DFT-HSE06 predicts that a N-on-O antisite in sinoite (disilicon dinitride oxide) (+1 charge state, spin-1, near-Cs symmetry) (remark: HSE06, which gave the structure, may spread the hole too far) has a net spin on all the N atoms of 1.99 electrons, a net spin on all the O atoms of 0.03 electrons and a net spin on all the Si atoms of -0.02 electrons.